{"formula": "GeSnO2", "sg": "P4mm", "xc": "DFT-LDA", "calculated minimum direct band gap [eV]": 1.918}
{"formula": "Na3Sb", "sg": "P63/mmc, No. 194", "case": "same cell size and shape as Na3As", "xc": "PET-OMAD-S (machine-learned potential)", "elastic modulus C44 [GPa]": 11.37, "ν (Hill average)": 0.279, "polycrystalline longitudinal sound velocity [km/s]": 4.298, "transverse elastic wave velocity in the polycrystal [km/s]": 2.379, "Debye temperature from elastic constants [K]": 270.4}